Calculated properties

At the MS2 level, BiNaTe$_{2}$ in R3m (at the lattice parameters of InBiTe$_{2}$) shows a calculated minimum direct band gap of 1.470 eV.
At the HSE06 level, AlTiBiLaO$_{6}$ in R3 shows an E$_{f}$ of -2.7 eV per atom.